DFT results

compound; space group; case; functional; cell volume per atom [Å3/atom]
MnCo2Ni9; I4/mmm; I4/mmm order with 56% unlike pairs; MEAM (force field); 11.1